With PBEsol, we obtain for Be$_3$Cd$_3$S$_5$Se in P3m1 a static permittivity of 9.1.

Calculations on Zn$_2$CdAl$_2$Se$_6$ in P1 with r²SCAN yield a static permittivity of 8.9.

With PBEsol, we obtain for SiO$_2$ in C222$_1$ (+2.4% shear strain between [100] and [010]) a static permittivity of 4.0. In experiments on unstrained SiO2 (amorphous), the static permittivity is 3.9 (298 K).

With PBEsol, we obtain for BaSr$_2$ZnSi$_2$O$_8$ in P$\bar{3}$m1 a static permittivity of 21.0.

With PBEsol, we obtain for InGaZnO4 in R3m (+1.5% uniaxial strain along [1-100]) (remark: doubtful) a static permittivity of 11.6.

Calculations on In$_2$Al$_5$As$_4$P$_3$ in R3m (-0.5% biaxial strain in the (0001) plane) with PBEsol (remark: doubtful) yield a static permittivity of 12.1.

Calculations on SrSbBiO6 in P312 (+3% uniaxial strain along [11-20], other dimensions held) with PBEsol yield a static permittivity of 11.4.

With r²SCAN, we obtain for CsCuClBr in Cmcm a static permittivity of 6.4.

With PBEsol, we obtain for ordered Ba$_{0.5}$Ca$_{0.5}$AgTeF in P4mm a static permittivity of 16.8.

With PBEsol, we obtain for K$_4$AuBr$_2$Cl in P2/m (on the lattice of Rb4AuBr2Cl) a static permittivity of 8.7.

Calculations on Al6As5N in P31m with PBEsol (remark: doubtful) yield a static permittivity of 12.7.

With r²SCAN+D3(BJ), we obtain for MgSnBr6 in R-3 (-1.5% biaxial strain in the (0001) plane) a static permittivity of 10.5.